Calculated properties

compound; symmetry; theory; effective mass of electrons [m0]
NaH2N; P42/ncm; PBE+D3(BJ); 0.38